DFT results

glassy In2O3, pristine structure by LAK on r²SCAN geometries (remark: such values missed their lab check, which had only other elements; a learned potential made the glass) => ¹¹⁵In ⟨abs(C_Q)⟩ (mean over 7 quenched cells) 195 MHz, lowest per-sample mean magnitude of the ¹¹⁵In nuclear quadrupole coupling constant C_Q across 7 quenched samples 189 MHz, ¹¹⁵In ⟨abs(C_Q)⟩ (max over 7 quenched cells) 201 MHz, 1σ configurational spread of the mean ¹¹⁵In quadrupole coupling magnitude C_Q among 7 quenched configurations 4 MHz